First-principles data

ScPtGa (P63/mmc, No. 194), cell parameters taken from TiPtGa; r²SCAN (remark: without LO-TO splitting); top optical phonon: 331 cm-1
Zr3AuN (Pm-3m); MACE-MPA-0 (machine-learned potential) (remark: without LO-TO splitting); top optical phonon: 346 cm-1
CaMg2H6 (P4/mmm, No. 123); HSE06 (remark: without LO-TO splitting); top optical phonon: 1773 cm-1
Mg2PtO4 (Cmmm, No. 65); SevenNet-l3i5 (machine-learned potential) (remark: without LO-TO splitting); top optical phonon: 579 cm-1
Mn3Ge (Fm-3m, No. 225); r²SCAN (remark: without LO-TO splitting); top optical phonon: 234 cm-1
BaMgIn2 (Fm-3m, No. 225); LDA (remark: without LO-TO splitting); top optical phonon: 140 cm-1
Pb2SeTe (P4/nmm), +1.6% biaxial strain in the (001) plane; HISS (remark: without LO-TO splitting); top optical phonon: 130 cm-1
KNaMg2As2 (P4mm, No. 99); PET-OMat-S (machine-learned potential) (remark: without LO-TO splitting); top optical phonon: 293 cm-1
Mg2YSi2 (P4/mmm), +1.6% biaxial strain in the (001) plane, other dimensions held; HSEsol (remark: without LO-TO splitting); top optical phonon: 485 cm-1
Ag2GeSe2Te (Cmc21); r²SCAN (remark: without LO-TO splitting); top optical phonon: 282 cm-1
BeHgS2 (P-4m2, No. 115); vdW-DF3-opt2 (remark: without LO-TO splitting); top optical phonon: 528 cm-1
Rb2PdF3Cl (Amm2, No. 38), sheared by +2.25% between the [001] and [010] axes; HSE06 (remark: without LO-TO splitting); top optical phonon: 509 cm-1
AuInTe2 (P1, No. 1), +1.6% equibiaxial strain in (001); r²SCAN (remark: without LO-TO splitting); top optical phonon: 189 cm-1
SrCoF6 (R-3m, No. 166), uniaxial strain ε = +0.75% along [1-100]; GGA-PBEsol (remark: doubtful; without LO-TO splitting); top optical phonon: 614 cm-1
MnFe2Ni (I4/mmm, No. 139), ε_biax = +2% in the (001) plane, all other strains zero; PET-OMat-S (machine-learned potential) (remark: without LO-TO splitting); top optical phonon: 246 cm-1
Be2SnSiP4 (I-4, No. 82), ε_biax = +3% in the (001) plane, all other strains zero; GGA-PBEsol (remark: without LO-TO splitting); top optical phonon: 560 cm-1
Ca4ZnO5 (I4, No. 79), sheared by +5.4% between the [001] and [110] axes; HISS (remark: without LO-TO splitting); top optical phonon: 472 cm-1
TaNbC2 (R3m, No. 160); GGA-PBEsol (remark: without LO-TO splitting); top optical phonon: 703 cm-1
SrCaCdAsSb (Cmc21, No. 36), uniaxial strain ε = -2% along [100]; r²SCAN (remark: without LO-TO splitting); top optical phonon: 218 cm-1
HfTi3Cu2 (P4mm, No. 99); GGA-PBEsol (remark: without LO-TO splitting); top optical phonon: 296 cm-1
Hg4STe3 (Cm, No. 8), cell parameters taken from Cd4STe3; GGA-PBEsol (remark: without LO-TO splitting); top optical phonon: 250 cm-1
PdAuNiSn2 (P3m1, No. 156), -0.5% equibiaxial strain in (10-10); GGA-PBEsol (remark: without LO-TO splitting); top optical phonon: 212 cm-1
Ag2ScBSe4 (I-4); GGA-PBEsol (remark: without LO-TO splitting); top optical phonon: 548 cm-1
Zn2SeTe (P3m1), at 1 GPa; r²SCAN (remark: without LO-TO splitting); top optical phonon: 236 cm-1